Formula  Space group  Functional  Wavelength at the reflectance minimum [nm]  Reflectance at the dip [%]
Mg5Ga2Sn  I4/mcm  r²SCAN  650  66
CaLaBi  #139  r2SCAN+rVV10  670  29
Ru2ZrAl  #225  r²SCAN  450  37
YbGa2Al2  #139  r²SCAN  700  52
NbSb  P213  r²SCAN  420  43
rock-salt NdSe  Fm-3m  r2SCAN+rVV10  430  6
Sc3Ir  #63  r²SCAN  400  38
Ag5SnSe6  #12  r²SCAN  470  23
Mg5Zr  C2/m  r²SCAN  610  65
LaMg2Bi2  #63  r2SCAN+rVV10  690  51
Au2ZnAl  #12  r²SCAN  700  71
Sc3P  #62  r²SCAN  400  30
NbFe4Cu  #216  r²SCAN  450  51
TaNbGaC  #187  r²SCAN  560  46
Y4Zn3Sn  #166  r²SCAN  460  51
NdCu4Al8  #139  r²SCAN  600  62